Simulation summary

With r2SCAN meta-GGA, we obtain for BiOBr (space group Pnma) a harmonic mean of the directional hole effective masses of 1.119 m₀.